*SiI2CH3 → *CH3 + *SiI2 on the Si-terminated (112) facet of tetragonal-phase WSi2 | RPBE//rev-vdW-DF2 (remark: only an estimate, as no saddle converged) | E_TS − E_IS, with the adsorbed reactant as initial state 1.27 eV
amorphous InGaZnO4 (cooled at 3 K/ps), O atom (bonded to 1 Ga and 2 Zn; 2.75 Å from the defect) at interstitial H (charge +1; as a hydroxyl; nearest metals Zn at 2.6 Å, Ga at 2.6 Å, Zn at 2.7 Å, In at 2.8 Å and In at 3.2 Å) | LAK on r²SCAN geometries (remark: such values missed their lab check; a learned potential made the glass; includes a lasting rearrangement of the glass) | ¹⁷O QCC (C_Q) 4.89 MHz
amorphous In-Zn-O with In:Zn = 1:3, O atom (neighbours Zn at 1.94 Å (which has 3 O), Zn at 2.07 Å (4 O), In at 2.12 Å (5 O), In at 2.22 Å (6 O); 2.93 Å from the defect) at an O vacancy (charge +1; the missing O was bonded to 1 In and 3 Zn; nearest metals Zn at 1.8 Å, Zn at 2.0 Å, Zn at 2.4 Å, In at 2.6 Å and Zn at 3.1 Å) | LAK on r²SCAN geometries (remark: not checked against measurements; a learned potential made the glass; it may ionize in a larger cell; this form is never the stable one in HSE06) | oxygen-17 isotropic hyperfine coupling (HFC) -44.9 MHz | smallest-magnitude principal value of the ¹⁷O hyperfine tensor -38.0 MHz | principal ¹⁷O hyperfine coupling constant of intermediate magnitude -38.5 MHz | ¹⁷O hyperfine tensor eigenvalue of greatest magnitude -58.0 MHz
H⁻ + PH(CF3)⁺ (rearranged) ion-pair channel of gas-phase PH2(CF3) under electron impact | PBE0-D3(BJ)//ωB97X-D3(BJ) (remark: not checked against measurements) | thermodynamic threshold energy at 0 K 11.18 eV
wurtzite AlN co-doped with Ca (25% of cation sites) and Ta (12.5% of cation sites), fully relaxed, one Al30Ca12Ta6N48 SQS, uniform switching through the layered hexagonal (P6_3/mmc) structure | PBEsol (remark: the same calculation in r2SCAN+rVV10 missed its lab check; real films switch at far lower fields) | intrinsic coercive field from the maximum slope of the switching path, forward 16.4 MV/cm | E_c,int from the path's maximum slope, backward direction 13.6 MV/cm
gas-phase silylation reaction MoBr4 + SiH4 → Mo(SiH3)Br3 + HBr | ωB97X-D3(BJ) | reacting Mo-Br bond length in reactant 1 2.36 angstrom | Mayer bond order (MBO) of the reactive Mo–Br bond in the first reactant 1.17 | net charge on the Mo atom in reactant 1 by Hirshfeld partitioning 0.49 e | H–Si interatomic distance for the bond undergoing reaction in the second reactant 1.48 angstrom | Mayer bond order of the second reactant's reacting hydrogen–silicon bond 0.96
the gas-phase reaction SnF4(thf) → SnF4 + THF, thf: tetrahydrofuran | PBE0-D3(BJ) | r(Sn-O), leaving ligand, reactant geometry 2.203 angstrom | total Mayer-Wiberg bond order to the leaving ligand 0.32 | relaxed force constant of the bond that breaks 99 N/m | sum of Bader atomic charges over the leaving ligand in the reactant 0.12 e | non-ZPE-corrected dissociation energy to fragments in their unrelaxed geometries 142 kJ mol⁻¹
a-SiO2 surface, OH coverage 4.1 nm⁻², reaction O-H* + O-Hf(OMe)3* → (O)2Hf(OMe)2* + MeOH (later ligand exchange; following O-H* + Hf(OMe)4 → O-Hf(OMe)3* + MeOH; the grafted Hf is bonded to one O and two OH of the surface), periodic surface cell, 1.45 nm² | RPBE//r²SCAN+rVV10 (remark: r2SCAN+rVV10 missed its lab check on barriers; one patch of a glass that a learned potential made) | activation barrier 0.34 eV | reverse barrier from the adsorbed products 0.21 eV | overall energy barrier including desorption (largest rise from any state to a later one) 0.34 eV
CaPtAs (I41md), r2SCAN structure | HSE06 + Boltzmann transport with a constant mean free path (remark: the same calculation in r2SCAN missed its lab check; so anisotropic that a polycrystal's value can lie far from the mean) | apparent carrier conc. n_Hall at 295 K (from magnitude of avg. R_H) 1.54 ×10²² cm⁻³ | ratio of Hall mobility to mean free path (in nm) at 295 K 1.69 cm² V⁻¹ s⁻¹
layered hexagonal (held flat) Al0.75Sc0.25N with Mg on 2.08% of the cation sites and O on 2.08% of the anion sites, stress-free, one quasi-random Al35Sc12MgN47O cell | LDA (remark: not checked against measurements) | energy relative to the wurtzite phase 66.6 meV per formula unit
a (101) superlattice of rutile TiO2 and SiO2, 1 and 1 cation planes in turn, stress-free, space group P21, the ideal rutile cell's axes, single domain at 0 K and fixed strain | PBEsol (remark: the same calculation in r2SCAN+rVV10 missed its lab check; the cell is polar, so this may be a frozen ferroelectric's response; undoped rutile TiO2 comes out much too soft) | out-of-plane ε_r between E = ±1 MV/cm 33.4 | induced polarization perpendicular to the layers at E = 1 MV/cm 2.86 μC cm⁻² | stored energy density at an out-of-plane field of 1 MV/cm 1.44 J/cm³
wurtzite Ga0.75Sc0.25N containing 12.5 at.% lutetium relative to total cations, zero stress, single Ga30Sc12Lu6N48 SQS, lowest-energy unconstrained switching path found, 48 f.u. reversed | r²SCAN+rVV10 | average volume per cation in the transition-state structure 25.27 Å3 | c/a ratio at the saddle point 1.507 | theoretical band-gap energy (at the transition state) 2.26 eV